Computed values

Compound & Case & Method & Remark & Saturated surface coverage, with filling stopped when sites run out or the energy gain per further molecule is more than 0.5 eV below that of the first [molecules per nm²] \\
\hline
monoclinic HfO$_{2}$(-111) hydroxylated to 2.3 OH/nm² at terminal sites and 2.3 OH/nm² at bridging sites & inhibitor layer of aniline (bound by aniline + OH* → C6H6N* + H2O), supercell area of 1.31 nm² & ωB97M-V//r2SCAN+rVV10 & r2SCAN+rVV10 missed its lab check on layers' densities and losses; the full layer is unfavourable at 200 °C and 100 Pa & 4.6 \\